1. monoclinic hafnium oxide (P21/c, no. 14), substitutional N impurity at the O site next to a substitutional Nb impurity at the Hf site, charge -1, spin 1/2, on the O site with 4 Hf at a mean 2.20 Å, about C1 symmetry, nucleus: O with 2 Hf at 2.03 to 2.12 Å and 1 Nb at 2.10 Å, 2.1 Å from the atom with the most spin: DD-PBE0 on HSE06 geometries ¹⁷O A_iso 3.62 MHz, anisotropic ¹⁷O hyperfine coupling constant b (A∥ = a + 2b) -2.91 MHz, spin-up minus spin-down electron count in the atom's Voronoi cell 0.030 electrons